phonons at Γ and the response to a field (r2SCAN+rVV10) run on Ca4SbBr5 in #10 finished: low-frequency dielectric constant used as input to AMSET = 7.5, polar phonon effective energy ħω_eff = 25 meV
phonons at Γ and the response to a field (r2SCAN+rVV10) run on Tl4Si2Te5Se in #4, temperature: 600, bands: hse06, carriers: electrons, doping: 19 finished: low-frequency dielectric constant used as input to AMSET = 22.7, polar phonon effective energy ħω_eff = 10 meV
phonons at Γ and the response to a field (r2SCAN+rVV10) run on AuSbTe in C2/c, temperature: 600, bands: hse06, carriers: electrons, doping: 19 finished: low-frequency dielectric constant used as input to AMSET = 41.4, polar phonon effective energy ħω_eff = 13 meV
phonons at Γ and the response to a field (r2SCAN) run on Ag3NSeO3 in #161 finished: low-frequency dielectric constant used as input to AMSET = 8.9, polar phonon effective energy ħω_eff = 25 meV
phonons at Γ and the response to a field (r2SCAN+rVV10) run on SnGeO3 in R-3, temperature: 300, carriers: holes, doping: 19 finished: low-frequency dielectric constant used as input to AMSET = 9.8, polar phonon effective energy ħω_eff = 63 meV
phonons at Γ and the response to a field (r2SCAN+rVV10) run on Mo2Te3Se in #194, temperature: 900, bands: hse06, carriers: electrons, doping: 19 finished: low-frequency dielectric constant used as input to AMSET = 15.8, polar phonon effective energy ħω_eff = 31 meV
phonons at Γ and the response to a field (r2SCAN+rVV10) run on CuCdAuSiTe4 in I-4, temperature: 600, bands: hse06, carriers: electrons, doping: 19 finished: low-frequency dielectric constant used as input to AMSET = 15.0, polar phonon effective energy ħω_eff = 13 meV
phonons at Γ and the response to a field (r2SCAN+rVV10) run on Mg2HgCdSe4 in #121 finished: low-frequency dielectric constant used as input to AMSET = 10.1, polar phonon effective energy ħω_eff = 19 meV
phonons at Γ and the response to a field (r2SCAN+rVV10) run on Mg3Sb2 in #122, temperature: 300, bands: hse06, carriers: electrons, doping: 19 finished: low-frequency dielectric constant used as input to AMSET = 12.7, polar phonon effective energy ħω_eff = 32 meV
phonons at Γ and the response to a field (r2SCAN) run on BaGe2As2 in #105, temperature: 300, bands: hse06, carriers: electrons, doping: 19 finished: low-frequency dielectric constant used as input to AMSET = 19.8, polar phonon effective energy ħω_eff = 16 meV
phonons at Γ and the response to a field (r2SCAN+U+rVV10) run on SrNiO3 in #12, temperature: 600, bands: hse06, carriers: electrons, doping: 19 finished: low-frequency dielectric constant used as input to AMSET = 18.1, polar phonon effective energy ħω_eff = 41 meV
phonons at Γ and the response to a field (r2SCAN+rVV10) run on Mg6As3P in #137 finished: low-frequency dielectric constant used as input to AMSET = 12.2, polar phonon effective energy ħω_eff = 35 meV